Computed values

HSE12 run on (100)-oriented Mo3CoNi2Si3 surface (space group Imm2), 5.5 Å film finished: work function Φ = 4.7 eV